Simulation summary

compound & space group & system & theory & remark & E_int of the pair (< 0 for attraction) [eV] \\
\hline
HfNb8N9 & Imm2 & close pair & SCAN & doubtful: it includes the strain energy of another functional's geometry & 0.069 \\
Sc₆Ga₂CN₇ & R3̄m & mid pair & PET-OMat-S (machine-learned potential) & - & 0.246 \\
Al8GeP7 & P-4m2 & far pair & PET-MAD-S 1.6 (machine-learned potential) & - & 0.042 \\
In₂Si₂₅C₂₇ & R3m & large pair separation & SevenNet-l3i5 (machine-learned potential) & - & -0.171 \\
Cd₉TeSe₈ & Cm & mid pair & PBEsol & doubtful: it includes the strain energy of another functional's geometry & -0.032 \\
ordered GaSb₀.₁₂₅As₀.₈₇₅ & P4̄m2 & large pair separation & PBE & - & 0.013 \\
Y₄Sc₂In₂SN₇ & Cm & near pair & PBEsol & doubtful & -0.566 \\
Na₉Cd₂Ag₁₆ & Cmmm & near pair & PBEsol & doubtful & 0.042 \\
Mg7Ge7C2N12 & P-1 & close pair & PBE & doubtful: it includes the strain energy of another functional's geometry & -0.585 \\
BC₁₅ & - & two-dimensional structure, large pair separation & Tersoff (force field) & - & -0.024 \\
Hf9Si9C16P2 & R3m & far pair & SevenNet-l3i5 (machine-learned potential) & - & 0.296 \\
Mg₈O₇N & Fmmm & near pair & SCAN & doubtful: it includes the strain energy of another functional's geometry & -0.756 \\
Na₄Cu₂Ti₂S₇Cl & P3m1 & large pair separation & r2SCAN & doubtful: the cells may differ in a second way, such as a distortion that only some of them made, so their differences needn't come from the stated change & -1.905 \\
Y2TaNbO7N & P1 & middle pair & r2SCAN & doubtful: it includes the strain energy of another functional's geometry & 0.003 \\
Zr₃Ti₁₀Mo₂N₁₅ & P1 & near pair & r2SCAN & doubtful: the reference from which the result counts may be unsound & 0.088 \\
Si₇P & R3̄m & large pair separation & MACE-MPA-0 (machine-learned potential) & - & -0.043 \\
Bi₇Sb & C2/m & near pair & PET-OMAD-S (machine-learned potential) & - & 0.012 \\
In₃Al₆CN₈ & P1 & near pair & r2SCAN & doubtful: the reference from which the result counts may be unsound & -0.672 \\
Si₆ON₇ & P1 & near pair & PBE+D3 & doubtful: it includes the strain energy of another functional's geometry & -1.607 \\
ordered Mg₀.₂Cd₀.₄Zn₀.₄Te₀.₁S₀.₉ & R3m & mid pair & r2SCAN & doubtful: the cells may differ in a second way, such as a distortion that only some of them made, so their differences needn't come from the stated change & -1.032 \\
Nb₂Sn₂S₅ClSe₂ & Cm & large pair separation & PBE+D3(BJ) & doubtful & 0.292 \\
Al₇SnTe₂Se₂S₄ & P3m1 & near pair & PET-OMAD-S+D3(BJ) (machine-learned potential) & - & 1.117 \\
Tl₆SeI₅ & P1 & mid pair & rVV10 & - & -0.602 \\
In₂Sc₂Cd₂O₇N & Pm & mid pair & r2SCAN & doubtful: it includes the strain energy of another functional's geometry & 0.106 \\